Computed values

the reaction Rh(Me-amd)(CO)2* → Rh(CO)2* + Me-amd* on Rh(111), Me-amd: N,N'-dimethylacetamidinate
functional: harmonic transition-state theory on r²SCAN+rVV10//rev-vdW-DF2
remark: the same calculation in rev-vdW-DF2 missed its lab check on barriers; the slab's lower magnetic state isn't used
log10(k$_{f}$/s⁻¹) at 200 °C: 9.4
log10(k$_{f}$/s⁻¹) at 300 °C: 9.9
log10(k$_{f}$/s⁻¹) at 400 °C: 10.3
log10 k$_{b}$ (s⁻¹ per site, unit coverages) at 300 °C: 8.7
reactive sticking coefficient at 300 °C (log10): 0.0

clean Si(001)-2×1 with a single Sb atom immediately beneath the site, reaction SiH3CH3(g) → SiH2CH3* + H* (dissociative adsorption) at the two atoms of one dimer (bare Si and bare Si), cell cross-section 2.36 nm² parallel to the surface
functional: transition-state theory on HSE06-D3(BJ)//r²SCAN+rVV10
remark: r2SCAN+rVV10 missed its lab check on barriers; its electronic state is in doubt
lg(k/s⁻¹), adsorbed state → TS, at 800 °C: 10.5
lg(k/s⁻¹), adsorbed state → TS, at 1000 °C: 10.8

fluorine-terminated bixbyite-type In$_{2}$O$_{3}$(111) with a F surface density of 3.4 nm⁻², ligand transfer F* + Al(CH3)3 → CH3* + AlF(CH3)2, which hands CH3 to a top In atom (originally bonded to 3 O and 3 F), simulation cell with a 1.78 nm² cross-section parallel to the surface
functional: r²SCAN+rVV10
zero-point correction to the activation barrier from the adsorbed state: 0.03 eV
ZPVE correction to the saddle-point energy relative to isolated reactants: 0.06 eV
ΔZPE of adsorption before reaction: 0.03 eV
zero-point contribution to the reaction energy with reactants and products both at infinite separation: 0.01 eV

unsupported 5-cation-layer Hf$_{0.5}$Zr$_{0.5}$O$_{2}$ ($\bar{1}$11) slab cleaved from the monoclinic P21/c phase, Hf/Zr alternating plane by plane, coverage of 4 added O (as peroxide) per 44 Å² on each face
functional: r²SCAN+rVV10
remark: not checked against measurements
mean bond length of peroxide O bound to 2 cations (at the face with the lower vacuum level): 2.17 Å
mean Bader charge of peroxide O bound to 2 cations (at the face with the lower vacuum level): -0.64 e
mean bond length of peroxide O bound to 3 cations (at the face with the lower vacuum level): 2.22 Å
mean Bader charge of peroxide O bound to 3 cations (at the face with the lower vacuum level): -0.73 e

TiSi$_{2}$ (titanium disilicide) (space group Fddd), He$_{\mathrm{i}}$ diffusion, along the fastest diffusion axis [001], indexed with a shortest and c longest
functional: r²SCAN + harmonic transition-state theory
remark: not checked against measurements; most of the impurity would be trapped at vacancies, so a measured diffusivity would be lower
log₁₀[D(100 °C)/(m² s⁻¹)]: -9.7
log₁₀[D(400 °C)/(m² s⁻¹)]: -8.2
log₁₀[D(800 °C)/(m² s⁻¹)]: -7.5
diffusion E$_{a}$ (local Arrhenius slope, 400 °C): 0.25 eV
log₁₀ of the diffusivity prefactor in m²/s at 400 °C: -6.3

the gas-phase dissociative electron attachment e⁻ + GaI → Ga⁻ + I
functional: r²SCAN-D4//ωB97X-D3(BJ)
remark: not checked against measurements; an atom's spin-orbit lowering may be too small
reaction threshold energy from thermochemistry at 0 K: 3.09 eV

YPtAl (space group Pnma), DFT-r2SCAN optimised structure, b$_{0}$ < a$_{0}$ < c$_{0}$
functional: LAK + Boltzmann transport with a constant relaxation time
remark: the same calculation in r2SCAN missed its lab check on Hall coefficients for a constant mean free path; the mean Hall coefficient's sign depends on the scattering that is assumed
ordinary Hall coefficient for B ∥ a and ω$_{cτ}$ ≪ 1 at 295 K (R$_{H}$ < 0 for electrons): 4.33 ×10⁻¹⁰ m³/C
low-field ordinary Hall constant at 295 K for a field applied along the b direction (positive if hole-like): -4.52 ×10⁻¹⁰ m³/C
normal Hall coefficient at 295 K in a weak magnetic field parallel to c (negative for n-type conduction): 4.01 ×10⁻¹⁰ m³/C
orientation-averaged normal Hall coefficient at 295 K (low field, negative for n-type conduction): 1.27 ×10⁻¹⁰ m³/C

amorphous SiO$_{2}$ surface bearing 4.1 OH groups per nm², tris(dimethylamino)silane adsorbed on a full inhibitor layer of (dimethylamino)trimethylsilane (bound by SiMe3(NMe2) + H* → SiC3H9* + C2H7N; 2.8 per nm²), less one molecule per cell,, cell footprint 1.45 nm²
functional: optB88-vdW//r²SCAN+rVV10
remark: not checked against measurements; one patch of a glass that a learned potential made; the slab has a lower form
adsorption energy for molecular (undissociated) adsorption, negative if favorable: -0.98 eV

alpha-gallium(III) oxide, lithium at an interstitial site (Li$_{\mathrm{i}}$), q = +1, without phonon-carrier scattering, orientational average
functional: PBEsol (partly with r²SCAN force constants) + T-matrix and Boltzmann transport
remark: the same calculation in r2SCAN missed its lab check on dopants that give free carriers; the defect's scattering is probably a little low
critical defect concentration for a 10% drop in κ$_{L}$ at 300 K: 1.7e+20 cm⁻³

O-vacancy complex with 2 N in place of 2 neighboring O, near the interface between amorphous Al$_{2}$O$_{3}$ and the amorphous InGaZn$_{4}$O$_{7}$ beneath it, z = 0.2 Å into amorphous Al$_{2}$O$_{3}$, with z = 0 at interface 1
functional: DFT (r2SCAN)
remark: one site in one model; shallow levels aren't counted; includes a wider rearrangement of the stack
stable charge state q at E$_{F}$ = E$_{V}$ (amorphous InGaZn$_{4}$O$_{7}$): 3 e
q(E$_{F}$ = E$_{CBM}$), a-InGaZn$_{4}$O$_{7}$: 0.00 e

the reaction Al(N(CH3)2)(CH3)2* → Al(CH3)2* + N(CH3)2* on Mo(111)
functional: RPBE//rev-vdW-DF2
remark: only an estimate, as no saddle converged
reaction barrier measured from the adsorbed reactant: 0.36 eV
TS energy vs. gas-phase reactant: -1.65 eV

F⁻ + AlF$_{2}$·THF channel in gas-phase DEA to the adduct AlF$_{3}$·THF, thf: tetrahydrofuran
functional: r²SCAN-D4//ωB97X-D3(BJ)
remark: not checked against measurements
reaction threshold energy from thermochemistry at 0 K: 3.75 eV

free pair of neutral copper and ruthenium atoms, lowest electronic state found, interaction energy divided by the bare nuclear Coulomb repulsion
functional: scalar-relativistic r²SCAN
remark: not checked against measurements
screening function at an interatomic distance of 1.3 Å: 0.00201
screening function at an interatomic distance of 1.4 Å: 0.00132
screening function at an interatomic distance of 1.5 Å: 0.000847
screening function at an interatomic distance of 1.6 Å: 0.000489
screening function at an interatomic distance of 1.8 Å: 5.71e-05
screening function at an interatomic distance of 2 Å: -0.000148

wurtzite GaN (space group P63mc), Ca on Ga's site, charge -1, no free-carrier scattering, averaged over directions
functional: HSE06 (partly with r²SCAN force constants) + T-matrix and Boltzmann transport
remark: the same calculation in r2SCAN missed its lab check on dopants that give free carriers; the defect's scattering is probably a little low
critical defect concentration for a 10% drop in κ$_{L}$ at 300 K: 1.1e+19 cm⁻³
critical defect concentration for a 50% drop in κ$_{L}$ at 300 K: 1.4e+20 cm⁻³

OSiO(a) → SiO(a) + O(a) on the (110) face of CsCl-prototype RuSi terminated by both Ru and Si
functional: r²SCAN+rVV10//rev-vdW-DF2
remark: not checked against measurements; the surface itself rearranges; a pose that displaces a surface atom is lower
energy change of the surface reaction, each species adsorbed on its own: 0.75 eV

free pair of neutral xenon and thallium atoms, lowest potential curve found, separated-atom asymptote set to zero
functional: scalar-relativistic CCSD(T)
remark: not checked against measurements; lacks spin-orbit coupling, which matters here
two-body interaction energy at 1.2 Å separation: 165.4 eV
two-body interaction energy at 1.3 Å separation: 111.3 eV
two-body interaction energy at 1.4 Å separation: 76.31 eV
two-body interaction energy at 1.5 Å separation: 53.14 eV
two-body interaction energy at 1.6 Å separation: 37.48 eV
two-body interaction energy at 1.8 Å separation: 19.16 eV

α-aluminum oxide (space group R$\bar{3}$c), defect pair of a carbon substitutional on aluminum and a silicon substitutional on aluminum (CAl–SiAl), charge +2, atom: O with 1 C at 1.30 Å and 1 Al at 2.02 Å, 1.3 Å from the defect
functional: r²SCAN ΔSCF
remark: such values missed their lab check
ΔE$_{B}$(O 1s) relative to the perfect crystal: 3.17 eV
O 1s initial-state CLS vs. defect-free bulk: 3.26 eV
screening contribution to the O 1s binding-energy shift with respect to the pristine crystal: -0.09 eV

amorphous InGaZnO4 (cooled at 270 K/ps), In atom (bonded to 5 O; 3.70 Å from the defect) at an O vacancy holding two H (charge 0; as two H on metals; the missing O was bonded to 3 Zn; nearest metals Zn at 1.6 Å, Zn at 2.1 Å, Zn at 2.3 Å, Zn at 3.1 Å and In at 3.7 Å)
functional: LAK on r²SCAN geometries
remark: such values missed their lab check, which had only other elements; a learned potential made the glass
nuclear quadrupole interaction constant C_Q(¹¹⁵In): -151 MHz

Mo$_{2}$C (dimolybdenum carbide) (space group Pbcn), ruthenium substitutional on carbon (RuC), chemical-potential range limited by precipitation of the pure elements or by vacancies forming spontaneously, without other compounds as competing phases
functional: PBEsol on r²SCAN geometries
remark: not checked against measurements
Ru impurity formation energy in the Mo-rich limit, referenced to bulk Ru: 4.79 eV
Ru impurity formation energy in the C-rich limit, referenced to bulk Ru: 5.39 eV

IrAl (space group Pm$\bar{3}$m), freestanding (111) thin film (t = 0.43 nm), 5-layer slab, Al-terminated on both sides
functional: PBEsol on rescaled r²SCAN geometries
density of states at the Fermi level: 0.935 states/(eV atom)

gaseous IrOCl, name: chlorooxoiridium
functional: ωB97M-V without VV10//ωB97X-D3(BJ)
permanent electric dipole moment: 1.00 D

crystalline germanium (Fd-3m) with 6.8×10²⁰ cm⁻³ of aluminum impurities occupying 1.56% of the lattice sites, neutral dopants in a periodic supercell, undoped r2SCAN lattice parameters, without SOC, CBM taken at L
functional: DFT (r2SCAN)
remark: not checked against measurements
rigid-band E$_{V}$ − E$_{F}$ of the undoped host at the same hole density: 0.328 eV
N(E$_{F}$) of the undoped host with rigid bands at the same hole concentration: 3.4e+21 per eV per cm³

La impurity replacing Hf at the 180° DW on (010) in the polar o-phase (Pca2_1) of HfO$_{2}$, same tetragonal distortion in both domains, no polar-layer offset, q = -1, defect at nonpolar parent coordinates (0, 0, 0), 53 Å² of DW per defect, DW motion without O leaving its cation tetrahedron
functional: LDA on r²SCAN+rVV10 geometries
remark: not checked against measurements; uncorrected for its images' field, which can attract the wall
largest overall uphill energy for the domain wall to get past the defect, easier of the two directions: 0.481 eV
overall migration barrier of the domain wall past the defect in the harder direction: 0.719 eV

the reaction Co(PF3)3* → Co(PF3)2* + PF3* on Co/Si-terminated CoSi(100)
functional: r²SCAN+rVV10//rev-vdW-DF2
remark: the same calculation in rev-vdW-DF2 missed its lab check; no saddle, as the path falls straight to the products; the slab's lower magnetic state isn't used
energy of the highest point on the proposed path relative to the adsorbed reactant: 0.28 eV

reaction Ru(tmm)* → Ru(CH2C(CH)CH2)* + H* on Ru(10-15), tmm: trimethylenemethane
functional: r²SCAN+rVV10//rev-vdW-DF2
remark: the same calculation in rev-vdW-DF2 missed its lab check
reaction barrier measured from the adsorbed reactant: 0.61 eV

beta-Si3N4 (space group P63/m), vacancy of Si, charge 0, spin 1, about Cs symmetry, nucleus: Si with 4 N at 1.71 to 1.74 Å, 1.71 Å from the atom with the most spin, mean of 2 alike
functional: hybrid DFT (HSE06)
remark: the isotropic part lacks core polarization
weakest principal silicon-29 hyperfine coupling: 14.1 MHz
intermediate-magnitude principal value of the ²⁹Si hyperfine tensor: 14.9 MHz
largest-magnitude principal component of A(²⁹Si): 15.3 MHz

CuAl$_{2}$ (copper dialuminide) (space group I4/mcm), lithium diffusion by exchange with a vacancy, Al-substitutional, in a pair with V_Al, rich limits at Δμ$_{i}$ = 0 or zero vacancy formation energy, whichever is reached first, without other compounds
functional: optB86b-vdW on r²SCAN geometries
remark: the same calculation in r2SCAN missed its lab check; an upper bound; diffusion in real samples may be far faster
activation energy for diffusion including vacancy formation in the copper-rich limit: 1.59 eV
activation energy for diffusion including vacancy formation in the aluminum-rich limit: 1.83 eV

gas-phase reaction AlH2(iPr-amd) → AlH(iPr-amd) + H, iPr-amd: N,N'-diisopropylacetamidinate
functional: a collision-limit estimate on r²SCAN-D4//PBE0-D3(BJ) with Lindemann falloff
remark: not checked against measurements
upper-limit log10 k (k in s⁻¹) at 300 °C with 100 Pa of N$_{2}$ as bath gas: -15.1

SiO2 on Si(111), Si atom (bonded to 4 Si at 2.34 to 2.35 Å; 2.6 Å from the defect's centre; 1.3 Å into the Si from the interface) at interstitial H (charge -1; 3.0 Å into the Si from the interface) in a stack
functional: r²SCAN ΔSCF on HSE06 geometries
remark: atoms' shifts narrowly missed their lab check; one small model of the interface; the frozen core made Si's shifts 12% too large in test molecules
XPS binding-energy shift of Si 2p from the same atom's defect-free value: -0.59 eV

Al-substituted wurtzite Ga$_{0.75}$Sc$_{0.25}$N (8.33% cation-site substitution), fully relaxed, single Ga$_{32}$Sc$_{12}$Al$_{4}$N$_{48}$ SQS
functional: r²SCAN+rVV10
average Z*$_{Born}$(N) for directions perpendicular to c: -2.76 e
mean Born effective charge of nitrogen parallel to the c axis: -2.91 e

the gas-phase dissociative ionization e⁻ + La(SH) → La + SH⁺ + 2 e⁻
functional: ωB97M-V//ωB97X-D3(BJ)
remark: not checked against measurements; spin-contaminated; an atom's spin-orbit lowering may be too small
reaction threshold energy from thermochemistry at 0 K: 14.18 eV

interstitial H in amorphous In-Ga-Zn oxide (In:Ga:Zn = 1:4:1), 174-atom sample no. 2
functional: DFT (r2SCAN)
remark: a learned potential made the glass; not checked against measurements; the RPA puts such levels lower in energy
E$_{c}$ − E(+1/-1) between the ground-state sites of the two charge states (q = -1: hydride only): -0.73 eV
+1/-1 transition level depth below the conduction band edge, from the global-minimum site of each charge state: -0.40 eV